Simulation summary

Formula  System  Theory  Shortest bond from adsorbate Rh to surface Rh [Å]  Shortest bond from adsorbate C to surface Rh [Å]  Shortest bond from adsorbate O to surface Rh [Å]  Longest C-C bond length within the adsorbate [Å]  Longest Rh-O bond length within the adsorbate [Å]  Longest C-O bond length within the adsorbate [Å]
Rh(acac)(cod) adsorbed on Rh(111) precovered with 5.1 H per nm²  1.57 nm² cell, acac: acetylacetonate, cod: 1,5-cyclooctadiene  rev-vdW-DF2  3.03  2.16  2.09  1.54  2.13  1.39